Formula; Space group; Theory; Remark; Result
monoclinic BaAg2Bi2O6; C2/m, no. 12; r²SCAN; -; "ε1 at 633 nm 3.7; optical dielectric constant (imaginary part, 633 nm) 1.6"
Ba2Mg4GaSi3; P-4m2; r²SCAN; -; "Mg–Si nearest-neighbor distance 2.70 Å; Mg–Ga nearest-neighbor distance 2.76 Å; Ba–Si nearest-neighbor distance 3.54 Å"
monoclinic NaAg2InF6; P21/c, no. 14; r2SCAN shifted to the HSE06 gap; -; "direct absorption onset at α = 1 μm⁻¹ 4.39 eV; calculated absorption onset energy minus bandgap 0.76 eV; direct absorption onset at α = 10 μm⁻¹ 6.73 eV; absorption coefficient at 589 nm from direct transitions 0.00 per μm; ideal solar cell efficiency η (thickness L = 0.5 μm, direct absorption) 0.0 %"
trigonal Rb3LaNp2O9; P-3m1, no. 164; r2SCAN shifted to the HSE06 gap; -; "direct absorption onset at α = 1 μm⁻¹ 4.29 eV; calculated absorption onset energy minus bandgap 0.62 eV; direct absorption onset at α = 10 μm⁻¹ 4.39 eV; absorption coefficient at 589 nm from direct transitions 0.00 per μm; ideal solar cell efficiency η (thickness L = 0.5 μm, direct absorption) 0.0 %"
Rh2CuTe; I4/mmm; r²SCAN; metallic, and in good metals electrons carry most of the heat; "bulk/shear modulus ratio 3.35; speed of sound (longitudinal) 4.78 km s⁻¹; transverse speed of sound 2.21 km s⁻¹; Debye velocity 2.49 km s⁻¹; ΘD 301 K; κ_min 0.84 W/m-K"
monoclinic Sr4Mg3Pd2; C2/m, no. 12; r²SCAN; -; "principal component of the electric field gradient at the palladium site -4.99 ×10²¹ V/m²; ηQ(Pd) 0.87; Pd quadrupolar coupling magnitude 79.6 MHz; highest pure quadrupole resonance frequency of palladium 21.5 MHz"
triclinic Ca4MnN4; P-1, no. 2; r²SCAN; -; "stiffness matrix element C24 16.9 GPa; stiffness matrix element C25 16.2 GPa; stiffness matrix element C26 3.0 GPa; stiffness matrix element C34 5.5 GPa; stiffness matrix element C35 -19.0 GPa; stiffness matrix element C36 -8.9 GPa"
rhombohedral GdBe3As3; R-3, no. 148; r2SCAN shifted to the HSE06 gap; -; "static refractive index n(0) 3.41; electronic dielectric constant 11.6; 589 nm refractive index 4.46; long-wavelength refractive-index anisotropy 0.340; birefringence at a wavelength of 589 nm 0.863; direct absorption onset at α = 1 μm⁻¹ 1.55 eV"